Calculated properties

crystal, symmetry, case, functional, remark, result
ordered MgSe0.5S0.5, "P-4m2, #115", -, HSE06, -, density 2.720 g cm⁻³; mean nearest-neighbour distance 2.490 Å; mean Se–neighbor distance (4 nearest neighbors) 2.554 Å; mean S–neighbor distance (4 nearest neighbors) 2.468 Å
LiTe2Ti(10-10) surface, "P-3m1, #164", 10.1 Å film, PBEsol+DMFT, -, maximum long-time d-shell magnetic moment in the paramagnetic phase 1.079 Bohr magnetons; largest instantaneous d-electron local moment 1.866 Bohr magnetons; QP mass enhancement 1.763
rhombohedral KNbO3, "R3m, #160", "Cd-for-Nb substitution, 1 in 7", PBEsol, doubtful: the cell isn't fully relaxed, net spin magnetisation per cell 1.014 Bohr magnetons; largest single-site spin moment (m_max) 0.112 Bohr magnetons
GaMn2, "I4/mmm, #139", -, vdW-DF-cx, -, density of electronic states g(E) within roughly 0.4 eV on either side of the Fermi level 0.956 states/eV per atom
Ba6SSe4, "C2/m, #12", -, PET-OMAD-S (machine-learned potential), -, isotropic shear modulus μ (Hill approximation) 19.94 GPa; Young's modulus (Voigt–Reuss–Hill average) 49.98 GPa; highest phonon frequency at q = 0 for the cell used in the calculation 179.1 1/cm; ΔE_mix vs. C2/m Ba6S5 and C2/m Ba6Se5 2.354 meV/atom; Poisson's ratio (Hill) 0.253; polycrystalline longitudinal sound velocity 3.560 km s⁻¹
BrCl3CoCu, "P1, #1", -, HSE06, -, largest single-site spin moment (m_max) 2.611 Bohr magnetons
BrF6HgP, "P1, #1", -, rVV10, -, electron band mass 0.46 mₑ
AlB2-type YB2, P6/mmm, "Nb substituting for Y, 1 in 18", HSE06, -, density of electronic states g(E) within roughly 0.4 eV on either side of the Fermi level 0.235 states/eV per atom